DFT results

bare monoclinic HfO2(-111), Mo atom (bonded to O and 4 Cl, and to O of the surface) of intact adsorbed MoOCl4, coverage 0.76 per nm² by r2SCAN on r2SCAN+rVV10 geometries (remark: less sure, as electrons probably drifted into a level that the hole pulls down) => Bader charge of Mo (with the core hole, counting its charge) 2.13 e, adsorbate's gain of Bader electrons with the core hole (which overstates the charge transfer) 0.52
an extra Mo atom in hydrogenated amorphous silicon carbonitride (SiCN:H) with 21% H, charge +1, mean over cells by DFT-r2SCAN (remark: the glass is a bond-switching model; the guest binds to a flaw of the glass in some cells) => Bader charge of Mo (at the start of migration) 1.11 e, net spin moment (at the start of migration) 1 μB, distance from Mo to its nearest atom (at the start of migration) 1.87 Å, strain energy of the glass (at the start of migration) 3.43 eV